When InGaO₃ II is calculated with r2SCAN with HSE06 band edges, the p type limit above valence band is 1.22 eV and the n type limit below conduction band is -1.59 eV.